Relaxed structures from a DFT study of As on Al's site at the Al core of the perfect 60° dislocation in AlAs (F-43m)

They can include metastable forms and reference structures, such as a clean host or a free molecule. Learned potentials proposed many of the starting structures, and made any amorphous part.

The defect in the dipole's cell (Al287As289), relaxed in r2SCAN:
576
Lattice="18.933 -19.7561 -0.9002 22.6942 19.7561 0.4501 0 0 16.0645" pbc="T T T"
As 24.821 -0.431 -0.272
As 23.022 -3.703 -0.02
Al 18.321 -2.851 -0.045
Al 25.331 -2.864 -0.016
As 20.882 -6.984 0.141
Al 23.193 -6.167 0.115
As 16.087 -3.742 0.062
As 30.358 -3.425 0.147
As 20.666 -16.881 0.214
Al 23.044 -16.055 0.204
As 23.212 -13.588 0.225
Al 25.569 -12.777 0.241
As 25.638 -10.281 0.205
Al 20.933 -9.447 0.189
Al 27.977 -9.442 0.241
As 27.977 -6.919 0.174
Al 16.264 -6.185 0.214
Al 30.313 -5.992 0.236
Al 16.137 -16.055 0.274
As 16.29 -13.599 0.332
Al 18.595 -12.753 0.265
As 18.634 -10.292 0.262
Al 14.061 -9.487 0.386
As 14.007 -7.06 0.396
Al 11.623 -3.01 0.427
Al 32.899 -2.763 0.448
As 11.117 -0.63 0.352
As 11.776 -10.305 0.517
Al 9.461 -6.376 0.628
As 40.475 -0.44 0.616
Al 35.97 0.434 0.65
As 7.142 -7.063 0.738
As 33.576 -0.365 0.709
As 9.45 -3.993 0.757
As 36.523 2.853 0.788
Al 5.164 -2.846 0.893
Al 34.49 7.04 0.907
Al 32.189 3.947 0.954
As 32.171 6.345 1.01
As 5.744 -0.433 1.088
Al 8.184 0.338 1.083
Al 1.218 0.441 1.058
As 8.856 2.755 1.133
As 29.926 3.118 1.068
Al 29.846 10.283 1.114
Al 11.358 3.462 1.245
As 11.333 6.01 1.227
Al 27.583 7.082 1.179
As 13.676 9.457 1.239
As 27.544 9.504 1.205
As 25.329 6.19 1.298
Al 13.663 6.935 1.294
As 20.683 9.449 1.329
Al 16.022 10.277 1.307
Al 22.99 10.291 1.301
As 23.048 12.749 1.333
As 16.09 12.765 1.311
Al 25.354 13.607 1.292
As 16.248 2.848 1.421
Al 25.459 3.746 1.356
As 18.412 6.156 1.365
Al 20.721 6.987 1.356
Al 18.45 13.568 1.352
As 18.655 16.033 1.414
As 25.535 16.06 1.376
Al 21.032 16.882 1.42
As 14.412 -0.524 1.519
As 23.218 2.865 1.455
Al 18.558 3.69 1.45
Al 16.654 0.396 1.623
As 21.359 -0.43 1.71
As 28.266 -0.365 1.724
Al 23.622 0.429 1.696
As 19.506 -3.676 1.981
As 26.624 -3.652 2.034
Al 21.797 -2.868 1.957
Al 30.255 0.921 2.001
As 22.168 -10.326 2.116
As 24.406 -6.974 2.138
Al 19.689 -6.123 2.116
Al 14.915 -2.911 2.052
Al 28.967 -2.762 2.087
Al 19.552 -16.046 2.23
Al 22.061 -12.779 2.236
Al 24.464 -9.453 2.205
As 17.424 -7.004 2.222
Al 26.734 -6.134 2.16
As 17.219 -16.908 2.269
As 19.726 -13.585 2.266
As 29.128 -10.324 2.27
Al 17.479 -9.453 2.26
As 31.484 -6.888 2.271
Al 15.195 -12.742 2.354
As 15.197 -10.302 2.379
Al 12.863 -6.264 2.422
Al 33.866 -6.137 2.413
As 12.739 -3.846 2.416
Al 10.632 -9.534 2.548
As 34.033 -3.655 2.464
Al 36.471 -2.869 2.526
As 10.604 -7.132 2.611
As 37.025 -0.444 2.647
Al 39.401 0.419 2.633
Al 6.052 -6.217 2.768
Al 8.445 -3.106 2.803
Al 32.655 0.696 2.756
Al 35.52 3.783 2.815
As 6.133 -3.784 2.877
As 33.227 3.063 2.935
As 35.594 6.21 2.895
Al 31.034 7.108 3.039
As 9.012 -0.733 3.106
As 2.295 -0.414 3.061
Al 4.676 0.435 3.092
As 5.245 2.864 3.115
Al 7.678 3.625 3.138
Al 28.779 3.909 3.105
As 30.998 9.515 3.101
As 7.79 6.119 3.155
As 28.742 6.317 3.169
Al 10.163 6.903 3.217
Al 12.512 10.335 3.229
Al 26.413 10.316 3.229
As 12.663 2.732 3.283
As 14.884 6.133 3.322
Al 24.175 7.012 3.311
As 17.195 9.448 3.322
As 24.128 9.461 3.301
Al 19.525 10.272 3.338
As 26.442 12.752 3.284
Al 13.129 0.267 3.427
As 26.611 2.912 3.366
Al 14.988 3.646 3.392
As 21.891 6.163 3.368
Al 17.215 6.97 3.361
As 19.594 12.739 3.357
Al 21.924 13.579 3.351
As 22.13 16.038 3.419
Al 24.469 16.912 3.398
As 19.767 2.865 3.48
Al 22.047 3.707 3.451
As 17.88 -0.432 3.676
As 24.826 -0.421 3.744
Al 20.151 0.418 3.68
Al 27.051 0.501 3.688
As 23.036 -3.683 3.995
Al 18.326 -2.863 3.984
Al 25.343 -2.851 4
As 20.871 -6.818 4.142
Al 23.211 -6.144 4.129
As 16.089 -3.743 4.081
As 20.666 -16.88 4.231
Al 23.043 -16.05 4.227
As 25.626 -10.283 4.229
As 20.952 -9.444 4.237
As 27.974 -6.92 4.191
Al 16.266 -6.185 4.232
As 30.357 -3.425 4.163
Al 16.13 -16.065 4.29
As 16.282 -13.612 4.35
As 23.211 -13.58 4.251
Al 18.59 -12.783 4.285
Al 25.569 -12.779 4.257
As 18.527 -10.338 4.283
Al 27.969 -9.443 4.262
Al 30.311 -5.993 4.252
Al 14.071 -9.486 4.408
As 14.01 -7.06 4.414
Al 11.623 -3.01 4.442
As 11.117 -0.63 4.369
As 11.783 -10.304 4.535
Al 32.898 -2.763 4.464
Al 9.461 -6.376 4.644
As 40.476 -0.441 4.633
As 33.574 -0.365 4.725
Al 35.967 0.43 4.666
As 7.141 -7.062 4.753
As 9.45 -3.993 4.773
As 36.517 2.848 4.805
Al 5.164 -2.846 4.909
Al 34.491 7.041 4.923
Al 32.189 3.946 4.971
As 32.172 6.345 5.026
As 5.744 -0.432 5.104
Al 8.184 0.338 5.099
Al 1.219 0.441 5.074
As 8.855 2.756 5.149
As 29.927 3.113 5.085
Al 29.845 10.283 5.129
As 11.332 6.011 5.244
Al 27.582 7.082 5.195
As 27.543 9.503 5.221
Al 11.358 3.462 5.261
As 25.328 6.189 5.314
Al 13.662 6.935 5.31
As 20.683 9.449 5.345
As 13.676 9.457 5.255
Al 16.022 10.277 5.323
Al 22.99 10.291 5.317
As 23.047 12.749 5.35
As 16.09 12.765 5.327
Al 25.354 13.607 5.308
As 16.247 2.849 5.437
Al 25.458 3.745 5.373
As 18.411 6.156 5.381
Al 20.721 6.987 5.372
Al 18.45 13.568 5.368
As 18.655 16.033 5.43
As 25.535 16.06 5.392
Al 21.033 16.882 5.436
As 14.412 -0.524 5.535
As 23.217 2.863 5.472
Al 18.557 3.69 5.466
Al 16.653 0.398 5.64
As 21.358 -0.432 5.726
As 28.265 -0.367 5.741
Al 23.621 0.427 5.713
As 19.509 -3.686 6.026
Al 21.797 -2.872 5.974
Al 30.254 0.917 6.025
As 26.623 -3.653 6.051
Al 14.915 -2.911 6.07
Al 28.966 -2.764 6.104
Al 19.552 -16.047 6.249
Al 24.465 -9.459 6.239
As 17.423 -7.008 6.241
As 24.402 -6.979 6.154
Al 19.693 -6.137 6.176
Al 26.731 -6.137 6.177
As 17.219 -16.909 6.286
As 19.728 -13.587 6.289
Al 22.068 -12.792 6.278
As 29.129 -10.324 6.287
Al 17.476 -9.457 6.314
As 31.484 -6.888 6.287
Al 15.194 -12.743 6.371
As 15.193 -10.303 6.41
As 22.181 -10.348 6.366
Al 12.863 -6.264 6.439
Al 33.866 -6.137 6.429
As 12.738 -3.846 6.432
As 34.033 -3.655 6.48
Al 36.47 -2.869 6.543
Al 10.631 -9.534 6.564
As 10.604 -7.132 6.627
Al 39.401 0.418 6.649
As 37.025 -0.444 6.663
Al 6.052 -6.217 6.784
Al 8.445 -3.106 6.819
Al 32.657 0.697 6.773
Al 35.52 3.783 6.832
As 6.133 -3.784 6.893
As 35.593 6.21 6.912
As 33.228 3.064 6.952
As 9.012 -0.733 7.123
As 2.295 -0.415 7.078
Al 4.676 0.434 7.109
As 5.245 2.863 7.133
Al 28.776 3.906 7.12
Al 31.033 7.107 7.055
As 30.997 9.514 7.116
Al 7.678 3.625 7.155
As 7.79 6.119 7.172
As 28.74 6.314 7.184
Al 10.163 6.903 7.234
Al 12.512 10.335 7.245
Al 26.413 10.315 7.245
As 12.663 2.732 7.3
As 14.884 6.133 7.338
Al 24.174 7.012 7.327
As 17.195 9.448 7.338
As 24.127 9.461 7.317
As 26.442 12.752 7.3
Al 13.129 0.267 7.444
As 26.608 2.906 7.383
Al 14.988 3.646 7.408
As 21.891 6.163 7.384
Al 17.215 6.97 7.377
Al 19.525 10.271 7.354
As 19.594 12.739 7.373
Al 21.924 13.579 7.367
As 22.13 16.038 7.435
Al 24.469 16.912 7.415
As 19.767 2.864 7.496
Al 22.047 3.707 7.467
As 17.878 -0.427 7.695
Al 20.151 0.418 7.696
Al 27.045 0.493 7.704
As 24.82 -0.433 7.761
As 23.022 -3.706 8.011
Al 18.323 -2.855 8.009
Al 25.33 -2.867 8.016
Al 23.193 -6.171 8.148
As 16.088 -3.743 8.098
As 20.667 -16.883 8.25
As 20.884 -6.994 8.172
As 27.976 -6.92 8.207
As 30.357 -3.426 8.18
Al 16.137 -16.056 8.306
Al 23.046 -16.064 8.253
As 23.217 -13.6 8.284
Al 18.596 -12.754 8.301
Al 25.57 -12.779 8.276
As 18.636 -10.294 8.301
As 25.641 -10.283 8.256
Al 20.94 -9.458 8.274
Al 27.979 -9.443 8.285
Al 16.265 -6.187 8.251
Al 30.312 -5.993 8.268
As 16.291 -13.6 8.366
Al 14.06 -9.487 8.43
As 14.008 -7.06 8.431
As 11.117 -0.63 8.385
Al 11.623 -3.01 8.458
Al 32.898 -2.763 8.481
As 11.775 -10.305 8.554
As 40.475 -0.441 8.649
Al 9.461 -6.376 8.66
As 33.575 -0.365 8.741
Al 35.969 0.433 8.682
As 7.141 -7.063 8.769
As 9.449 -3.993 8.789
As 36.523 2.853 8.821
Al 5.164 -2.846 8.925
Al 34.489 7.04 8.939
Al 32.188 3.946 8.987
As 32.17 6.345 9.042
As 5.743 -0.433 9.121
Al 8.183 0.338 9.116
Al 1.219 0.44 9.091
As 29.925 3.115 9.101
Al 29.845 10.283 9.145
As 8.856 2.755 9.165
Al 27.582 7.081 9.21
As 27.543 9.503 9.237
Al 11.358 3.462 9.278
As 11.333 6.011 9.26
As 25.328 6.188 9.33
Al 13.663 6.936 9.326
As 13.676 9.457 9.271
Al 16.022 10.277 9.339
Al 22.99 10.291 9.333
As 16.09 12.765 9.343
Al 25.354 13.607 9.324
Al 25.458 3.743 9.388
As 18.411 6.156 9.397
Al 20.721 6.986 9.388
As 20.683 9.449 9.361
As 23.047 12.749 9.366
Al 18.45 13.568 9.385
As 18.655 16.033 9.447
As 25.535 16.06 9.409
As 16.247 2.849 9.454
As 23.216 2.86 9.487
Al 18.557 3.689 9.483
Al 21.033 16.882 9.453
As 14.412 -0.525 9.551
As 21.356 -0.437 9.741
Al 16.653 0.398 9.658
Al 23.619 0.423 9.729
As 28.264 -0.367 9.757
As 19.517 -3.712 10.03
Al 21.796 -2.876 9.99
Al 30.253 0.919 10.035
As 26.62 -3.655 10.067
Al 14.913 -2.912 10.086
Al 28.964 -2.765 10.12
Al 24.442 -9.458 10.245
As 24.404 -6.978 10.171
Al 19.705 -6.168 10.174
Al 26.731 -6.137 10.193
As 17.22 -16.905 10.302
Al 19.553 -16.04 10.263
As 19.728 -13.579 10.301
Al 22.058 -12.749 10.277
As 22.113 -10.279 10.272
As 29.135 -10.326 10.308
Al 17.491 -9.462 10.313
As 17.424 -7.012 10.257
As 31.484 -6.888 10.303
Al 15.193 -12.743 10.387
As 15.205 -10.304 10.419
Al 33.866 -6.137 10.446
As 12.737 -3.846 10.448
Al 12.862 -6.264 10.455
As 34.033 -3.655 10.496
Al 10.628 -9.534 10.582
As 10.603 -7.132 10.644
Al 36.471 -2.868 10.559
As 37.025 -0.443 10.679
Al 39.401 0.421 10.665
Al 6.052 -6.218 10.8
Al 8.445 -3.105 10.835
Al 32.654 0.695 10.789
Al 35.52 3.782 10.847
As 6.133 -3.785 10.909
As 35.593 6.209 10.928
As 33.227 3.063 10.968
As 9.012 -0.733 11.139
As 2.294 -0.415 11.095
Al 4.677 0.429 11.129
Al 28.775 3.906 11.137
Al 31.032 7.107 11.071
As 30.995 9.514 11.134
As 5.25 2.856 11.157
Al 7.68 3.624 11.172
As 7.792 6.118 11.19
As 28.74 6.314 11.201
As 12.663 2.732 11.316
Al 10.165 6.901 11.251
Al 24.174 7.011 11.343
As 24.127 9.46 11.333
Al 12.515 10.334 11.263
Al 26.413 10.315 11.261
As 26.442 12.752 11.316
As 26.608 2.906 11.399
Al 14.988 3.647 11.424
As 14.884 6.134 11.354
As 21.891 6.162 11.4
Al 17.215 6.97 11.393
As 17.196 9.448 11.354
Al 19.526 10.271 11.37
As 19.594 12.738 11.389
Al 21.924 13.579 11.384
Al 24.47 16.912 11.431
Al 13.129 0.267 11.459
As 19.767 2.862 11.512
Al 22.047 3.705 11.483
As 22.13 16.038 11.452
As 17.881 -0.438 11.707
Al 20.151 0.415 11.712
Al 27.045 0.493 11.72
As 24.821 -0.433 11.777
As 23.023 -3.706 12.028
Al 18.328 -2.871 12.015
Al 25.33 -2.866 12.032
As 16.088 -3.745 12.113
As 20.884 -6.991 12.19
As 27.974 -6.92 12.223
Al 23.193 -6.171 12.164
As 30.356 -3.426 12.195
As 20.666 -16.878 12.264
Al 16.137 -16.055 12.322
Al 23.042 -16.045 12.26
As 23.208 -13.574 12.284
Al 18.596 -12.751 12.316
Al 25.568 -12.776 12.29
As 18.635 -10.291 12.314
As 25.625 -10.281 12.262
Al 20.942 -9.456 12.264
Al 27.968 -9.443 12.295
Al 16.266 -6.188 12.265
Al 30.311 -5.994 12.284
As 16.291 -13.599 12.381
Al 14.069 -9.487 12.44
As 14.009 -7.061 12.446
As 11.117 -0.63 12.401
Al 11.622 -3.01 12.475
Al 32.898 -2.763 12.497
As 11.781 -10.305 12.567
Al 9.46 -6.376 12.677
As 40.476 -0.439 12.665
Al 35.969 0.434 12.698
As 7.141 -7.062 12.786
As 9.449 -3.993 12.805
As 33.575 -0.365 12.757
As 36.523 2.853 12.837
Al 5.165 -2.85 12.942
Al 32.189 3.946 13.003
Al 34.49 7.04 12.955
As 5.744 -0.439 13.138
Al 8.183 0.337 13.132
Al 1.219 0.443 13.107
As 29.926 3.115 13.117
As 32.171 6.345 13.058
As 8.857 2.754 13.182
Al 27.582 7.082 13.227
Al 29.843 10.283 13.162
Al 11.359 3.461 13.294
As 11.334 6.009 13.276
As 25.328 6.188 13.346
Al 13.664 6.935 13.343
As 13.68 9.457 13.288
As 27.542 9.503 13.253
Al 22.99 10.29 13.349
Al 25.354 13.606 13.34
Al 25.458 3.743 13.405
As 18.412 6.156 13.413
Al 20.721 6.986 13.404
As 20.683 9.449 13.377
Al 16.025 10.277 13.356
As 23.047 12.748 13.382
As 16.091 12.765 13.359
Al 18.451 13.568 13.401
As 25.535 16.059 13.425
As 16.248 2.849 13.468
As 23.216 2.861 13.504
Al 18.558 3.689 13.498
As 18.656 16.033 13.462
Al 21.033 16.883 13.469
As 14.412 -0.524 13.566
Al 16.653 0.398 13.668
Al 23.619 0.424 13.745
As 21.357 -0.436 13.758
As 28.265 -0.367 13.773
As 19.515 -3.709 14.043
Al 21.795 -2.875 14.006
As 26.621 -3.654 14.083
Al 14.913 -2.912 14.1
Al 28.964 -2.764 14.136
Al 30.253 0.919 14.052
As 24.404 -6.976 14.188
Al 19.704 -6.165 14.188
Al 26.732 -6.136 14.21
As 17.22 -16.904 14.318
Al 19.553 -16.039 14.279
As 19.728 -13.578 14.316
Al 22.057 -12.746 14.291
As 22.112 -10.275 14.265
As 29.133 -10.325 14.316
Al 17.489 -9.461 14.324
Al 24.442 -9.455 14.26
As 17.423 -7.011 14.272
As 31.484 -6.887 14.319
Al 15.193 -12.742 14.402
As 15.204 -10.304 14.433
Al 12.861 -6.264 14.469
Al 33.866 -6.137 14.462
As 12.737 -3.846 14.463
As 34.033 -3.655 14.512
Al 10.629 -9.534 14.594
Al 36.471 -2.868 14.574
As 10.603 -7.132 14.659
As 37.025 -0.443 14.695
Al 39.401 0.421 14.681
Al 6.053 -6.219 14.817
Al 32.655 0.695 14.805
As 6.133 -3.787 14.927
Al 8.445 -3.106 14.851
Al 35.52 3.782 14.863
As 35.593 6.209 14.943
As 33.227 3.063 14.984
As 2.294 -0.414 15.109
Al 4.676 0.433 15.14
Al 31.033 7.107 15.087
As 30.996 9.514 15.148
As 9.012 -0.734 15.155
As 5.248 2.86 15.16
Al 7.68 3.625 15.186
Al 28.776 3.907 15.152
As 7.791 6.119 15.203
As 28.74 6.315 15.217
As 12.664 2.731 15.332
Al 10.164 6.902 15.266
As 24.127 9.461 15.349
Al 12.515 10.335 15.276
Al 26.413 10.315 15.278
As 26.442 12.752 15.333
As 26.608 2.907 15.415
Al 14.989 3.645 15.44
As 14.885 6.132 15.371
As 21.892 6.163 15.416
Al 17.216 6.97 15.41
Al 24.175 7.012 15.359
As 17.196 9.448 15.371
Al 19.526 10.271 15.387
As 19.594 12.738 15.405
Al 21.924 13.579 15.399
Al 24.469 16.912 15.447
Al 13.129 0.266 15.476
As 19.768 2.865 15.529
Al 22.048 3.708 15.499
As 22.13 16.038 15.467
As 17.878 -0.425 15.718
Al 20.151 0.418 15.728
Al 27.046 0.495 15.736
